Calculations on La$_{3}$Co$_{2}$Ge$_{4}$ [C2/m] with r²SCAN yield a shear modulus μ of 45.2 GPa, an E-modulus of 113 GPa, a lateral contraction ratio ν of 0.25, a volumetric mass density of 7.06 g/cm^3, a bulk modulus (K) of 73.8 GPa and an A^U of 0.47.